Calculated properties

Calculations on tetragonal Hf₀.₅Zr₀.₅O₂:Al,Ta (P42/nmc, 6.25% Al and 6.25% Ta relative to all cations) (coherent with the (001) plane of the polar phase at +2% biaxial strain, in its own most stable orientation, one SQS supercell (Hf₁₄Zr₁₄Al₂Ta₂O₆₄)) with HSE06 on r2SCAN+rVV10 geometries (remark: the same calculation in r2SCAN+rVV10 missed its lab check; the tetragonal cell is distorted, and is tetragonal only on average) yield a total energy minus that of the monoclinic film of 85.1 meV per formula unit.
Calculations on Al-doped antipolar orthorhombic Pbca ZrO₂ with 12.5% Al on the cation sites and 3.12% charge-compensating O vacancies on the O sites (coherent with the (001) plane of the polar phase at 0% biaxial strain, in its own most stable orientation, one SQS supercell (Zr₂₈Al₄O₆₂)) with r2SCAN (remark: not checked against measurements) yield a total energy minus that of the monoclinic film of 72.7 meV per formula unit.